Simulation summary

the wet-etch reaction in which aqueous HF₂⁻ breaks the Si-Si bond of silicon modeled as a Si(SiH₃)₂(OH)-SiH₃ cluster (1 further explicit water, etchant at 1 mol/L, associative path) was studied in PBE0-D3(BJ)/SMD//B3LYP-D4 (remark: this method missed its lab check; no saddle was found, so a constrained structure stands in for it; with so few waters the separated reactants lie too high, so the etchant seems too reactive), where its ΔG‡ of TS2 (Si–Si scission, 25 °C) measured from the separated reactants equals 83.1 kJ/mol.
H₃O⁺-assisted hydrolysis of Ga(OH)₂(H₂O)–AsH₂ (a cluster mimicking GaAs) at the Ga–As bond in water (hydrolytic pathway, 1 M etchant, 2 added explicit waters) was studied in ωB97M-V/SMD//B3LYP-D4 (remark: this method missed its lab check; in ωB97M-V/SMD it lies below a neighboring minimum, so is no barrier from that side; includes the metal's uptake of water; the metal may hold too few waters), where its ΔG(isolated reactants → transition state 2) for cleavage of the Ga–As bond at 25 °C equals -0.3 kJ/mol.
Ge-Ge bond oxidation by aqueous peracetic acid (Ge cluster model GeF₃-GeH₃) (stepwise oxidative pathway, 1 M etchant, 3 added explicit waters) was studied in ωB97M-V/C-PCM//B3LYP-D4 (remark: this method missed its lab check; in ωB97M-V/SMD it lies below a neighboring minimum, so is no barrier from that side), where its Gibbs free energy of the second transition state (H transfer) relative to the separated reactants at 25 °C equals 15.1 kJ/mol.
Within ωB97M-V/SMD//B3LYP-D4, the aqueous cleavage of the Ge-Si bond of Ge(OSiH3)2(SiH3)-SiH3 (a cluster model of SiGe under its native oxide) by water (direct mechanism in pure water, no adduct, 3 extra explicit H2O) (remark: this method missed its lab check; in ωB97M-V/SMD it lies below a neighboring minimum, so is no barrier from that side) is found to have a Gibbs energy ΔG at 25 °C of transition state 2 (2 hydrogen transfers) referenced to infinitely separated reactants of 152.7 kJ/mol.
Within DLPNO-CCSD(T)/CBS//B3LYP-D4 plus ωB97M-V/SMD solvation, the reaction of F⁻ with the Si(SiH₃)₃–Cl cluster model of halogen-etched Si that breaks the Si–Cl bond in water (extra explicit waters: 2, etchant: 1 M, mechanism: associative) (remark: this method missed its lab check; no saddle was found, so a constrained structure stands in for it) is found to have a ΔG(isolated reactants → transition state 2) for cleavage of the Si–Cl bond at 25 °C of 4.9 kJ/mol.
Within DLPNO-CCSD(T)/CBS//B3LYP-D4 plus ωB97M-V/SMD solvation, the aqueous cleavage of the Si-Si bond of SiH2-SiH2 in the ring SiH2(SiH2)4 (a cluster model of amorphous silicon) by F⁻ (extra explicit waters: 3, etchant: 1 M, mechanism: associative) (remark: this method missed its lab check; no saddle was found, so a constrained structure stands in for it; in ωB97M-V/SMD it lies below a neighboring minimum, so is no barrier from that side) is found to have a ΔG‡ of TS2 (Si–Si scission, 25 °C) measured from the separated reactants of 76.0 kJ/mol and a Gibbs energy ΔG of transition state 3 (silicon–oxygen bond formation) at 25 °C with respect to the reactants at infinite separation of 80.2 kJ/mol.
Within PBE0-D3(BJ)/SMD//B3LYP-D4, the aqueous reaction of the H₂PO₄⁻ ion with B(OH)₂-OSi(OH)₃ (a model cluster for borosilicate glass) that breaks the B–O bond (extra explicit waters: 3, etchant: 1 M, mechanism: associative) (remark: this method missed its lab check; in ωB97M-V/SMD it lies below a neighboring minimum, so is no barrier from that side) is found to have a Gibbs free energy of the second transition state (H transfer) relative to the separated reactants at 25 °C of 27.3 kJ/mol and a ΔG(TS3, B–O cleavage) vs. separated reactants at 25 °C of 33.4 kJ/mol.
Within ωB97M-V/C-PCM//B3LYP-D4, the aqueous cleavage of the Si-O bond of Si(OH)2(O⁻)-OSiH3 (a cluster model of SiO2 in an alkali) by water (helped by H3PO4) (extra explicit waters: 3, etchant: 1 M, mechanism: associative) (remark: this method missed its lab check; in ωB97M-V/SMD it lies below a neighboring minimum, so is no barrier from that side) is found to have a Gibbs free energy of the second transition state (H transfer) relative to the separated reactants at 25 °C of -26.6 kJ/mol and a Gibbs free energy change at 25 °C from the isolated reactants to the third transition state (transfer of hydrogen) of -25.0 kJ/mol.
Within ωB97M-V/SMD//B3LYP-D4, Si–N bond cleavage by aqueous HF₂⁻ in the silicon nitride cluster model Si(NH₂)₂F-NHSiH₃ (extra explicit waters: 6, etchant: 1 M, mechanism: associative) (remark: this method missed its lab check; in ωB97M-V/SMD it lies below a neighboring minimum, so is no barrier from that side) is found to have a Gibbs energy ΔG at 25 °C of transition state 2 (2 hydrogen transfers) referenced to infinitely separated reactants of 10.6 kJ/mol.
Within PBE0-D3(BJ)/SMD//B3LYP-D4, the aqueous cleavage of the W-O bond of WO2(OH)-OWO2OH (a cluster model of WO3) by HO2⁻ (keeping its O-O bond) (3 further explicit waters, etchant at 1 mol/L, a path on which the metal first binds the new group) (remark: this method missed its lab check; in ωB97M-V/SMD it lies below a neighboring minimum, so is no barrier from that side; includes the metal's uptake of water; the metal may hold too few waters; forms with a further bridge, which can be much lower, were left out) is found to have a Gibbs free energy of the second transition state (H transfer) relative to the separated reactants at 25 °C of -91.2 kJ/mol and a ΔG(TS3, W–O cleavage) vs. separated reactants at 25 °C of -65.3 kJ/mol.
the splitting of Hf(OH)₂F-OHf(OH)₃ (HfO₂ model cluster) at the Hf–O bond by H₂O₂ (its O–O bond remaining unbroken) under aqueous conditions (3 added explicit waters, c(etchant) = 1 mol/L, via initial addition of the new group to the metal) was studied in r2SCAN-D4/SMD//B3LYP-D4 (remark: this method missed its lab check; in ωB97M-V/SMD it lies below a neighboring minimum, so is no barrier from that side; includes the metal's uptake of water; the metal may hold too few waters; forms with a further bridge, which can be much lower, were left out), where its Gibbs free energy of the second transition state (H transfer) relative to the separated reactants at 25 °C equals -86.8 kJ/mol and its Gibbs energy of the fourth transition state relative to the separated reactants (Hf-O forms and H transfer, 25 °C) equals -78.9 kJ/mol.
aqueous B–O bond breaking by the HF₂⁻ ion in borosilicate glass modeled as the cluster [B(OH)F₂-OSiH₃]⁻ (1 M etchant, +3 explicit H2O, dissociative route) was studied in DLPNO-CCSD(T)/CBS//B3LYP-D4 plus ωB97M-V/SMD solvation (remark: this method missed its lab check; no saddle was found, so a constrained structure stands in for it; continuum solvation is poor at so high a charge), where its ΔG‡(TS2) with respect to the separated reactants for B–F bond formation at 25 °C equals 88.9 kJ/mol.